RPBE on r2SCAN geometries predicts that Y impurity in Mo (space group Im-3m, no. 229) (remark: the same calculation in r2SCAN missed its lab check on differences between solutes) has an equilibrium activation energy for diffusion by the vacancy mechanism, relative to its most stable site of 3.74 eV.

optB86b-vdW on r2SCAN geometries predicts that Be impurity in Nb (space group Im-3m, no. 229) (remark: the same calculation in r2SCAN missed its lab check on differences between solutes) has an equilibrium activation energy for diffusion by the vacancy mechanism, relative to its most stable site of 3.30 eV.

DFT (r2SCAN) gives K impurity in Ir (space group Fm-3m, no. 225) (remark: this method missed its lab check on differences between solutes) an equilibrium activation energy for diffusion by the vacancy mechanism, relative to its most stable site of 3.40 eV.

PBEsol on r2SCAN geometries gives Si impurity in Hf (space group P6$_{3}$/mmc, no. 194) (remark: the same calculation in r2SCAN missed its lab check on differences between solutes) an equilibrium activation energy for diffusion by the vacancy mechanism, relative to its most stable site of 3.36 eV.

DFT (r2SCAN) predicts that Hf impurity in W (space group Im-3m, no. 229) (remark: this method missed its lab check on differences between solutes) has an equilibrium activation energy for diffusion by the vacancy mechanism, relative to its most stable site of 5.41 eV.

RPBE on r2SCAN geometries gives dissolved Sb in Ag (space group Fm-3m) (remark: the same calculation in r2SCAN missed its lab check on differences between solutes) an equilibrium activation energy for diffusion by the vacancy mechanism, relative to its most stable site of 1.03 eV.

RPBE on r2SCAN geometries predicts that Zn impurity in Os (space group P6$_{3}$/mmc, no. 194) (remark: the same calculation in r2SCAN missed its lab check on differences between solutes) has an equilibrium activation energy for diffusion by the vacancy mechanism, relative to its most stable site of 5.52 eV.

DFT (r2SCAN) gives Sb impurity in Au (space group Fm-3m, no. 225) (remark: this method missed its lab check on differences between solutes) an equilibrium activation energy for diffusion by the vacancy mechanism, relative to its most stable site of 0.77 eV.

optB86b-vdW on r2SCAN geometries predicts that Na impurity in Ti (space group P6$_{3}$/mmc, no. 194) (remark: the same calculation in r2SCAN missed its lab check on differences between solutes; this route is in doubt) has an equilibrium activation energy for diffusion by the vacancy mechanism, relative to its most stable site of 2.51 eV.

DFT (r2SCAN) gives Re impurity in Zr (space group P6$_{3}$/mmc, no. 194) (remark: this method missed its lab check on differences between solutes) an equilibrium activation energy for diffusion by the vacancy mechanism, relative to its most stable site of 3.08 eV.